cubic AlMn (Pm-3m), same cell size and shape as MnFe
functional: revTPSS
density of states within about 0.2 eV of the Fermi level: 0.937 states/eV per atom
mean Fermi velocity: 3.112 10⁵ m/s
spin polarisation near the Fermi level: -83.38 %
largest spin moment on one atom: 1.723 μB
measured: unstrained AlMn (τ, P4/mmm): ordered moment = 1.94 μB (for Mn)

trigonal ordered In0.5Ga0.5As (P3m1)
functional: PET-OMAD-S (machine-learned potential)
volume: 26 Å³/atom